Simulation summary

rev-vdW-DF2 gives the band of the rock of CH3 bonded to C (mixed with the N-C stretch of CH2 bonded to C and N; C-C stretch of CH3 bonded to C; the lower in wavenumber of 2 such; one mode per cell) at the reacting site before the step O-H* + (O)2Hf(NEtMe)2* → (O)3Hf(NEtMe)* + HNEtMe (earlier: Hf(NEtMe)4 binds at O-H and loses NEtMe as HNEtMe, then the grafted group loses NEtMe as HNEtMe to another O-H) on amorphous SiO2 with 4.1 OH per nm² (1.5 nm² cell) (remark: not checked against measurements; one small patch, and a learned potential made the glass) an infrared intensity (per cell, field normal to the surface) of 17 km/mol.